Calculated properties

Within DFT (r2SCAN), interstitial O in amorphous In-Ga-O with an In/Ga atomic ratio of 1/2 (charge -1, with O bonded to Ga at 2.01 Å, In at 2.32 Å) (remark: a learned potential made the glass) is found to have a Bader charge of that O of -0.86 e.